DFT results

| Crystal | System | Functional | Remark | Vertical trap level above EV of Si0.25Ge0.75, charge state 0 → -1 [eV] | Structural relaxation energy after vertical charging, q = 0 to q = -1 [eV] | Vertical trap level above EV of Si0.25Ge0.75, charge state -1 → 0 [eV] | Structural relaxation energy after vertical charging, q = -1 to q = 0 [eV] | ΔQ (0/-1) [amu^½ Å] |
|---|---|---|---|---|---|---|---|---|
| a Si vacancy near the interface of SiO2 on relaxed Si0.25Ge0.75(001) | 8.0 Å into the Si0.25Ge0.75 from interface 1, at a site bonded to 3 Ge + 1 Si | HSE | one site in one model; includes a wider rearrangement of the stack; not converged with the cell's size; this method missed its lab check | 0.31 | 0.13 | -0.03 | 0.21 | 7.6 |